Computed values

hexagonal NbN (niobium nitride) (space group #187), Ga_N by r²SCAN (remark: not checked against measurements) → E_sol(Ga) vs. bulk Ga and N2 7.93 eV